Simulation summary

Within RPBE, TiGeSi (P2, #3) (under 8 GPa) (remark: doubtful) is found to have a mean density of states in a window of roughly ±0.4 eV centred on E_F of 0.348 states/eV per atom.

Al4Ir2Ru2Mo (P3m1, #156) was studied in r2SCAN, where its density ρ equals 8.658 g/cc, its mean nearest-neighbour (NN) spacing equals 2.488 Å, its a-axis length equals 4.085 Å, its cell length c equals 10.49 Å and its mean bond length between the Ir site and its 8 nearest neighbours equals 2.538 Å.